{"compound": "tetragonal Mg4GaSn5", "space_group": "P4/mmm, No. 123", "system": "uniaxially strained by +3% along [110]", "method": "MS-PBEl", "electronic DOS in a window of about ±0.2 eV centered on the Fermi energy [states/eV per atom]": 0.427, "total energy per atom referenced to zero strain [meV per atom]": 2.204, "uniaxial normal stress (compression negative) [GPa]": 0.947}
{"compound": "orthorhombic Ti2CrSi6", "space_group": "C222, No. 21", "system": "lattice fixed to that of V2CrSi6", "method": "PBEsol", "electronic DOS in a window of about ±0.2 eV centered on the Fermi energy [states/eV per atom]": 0.337}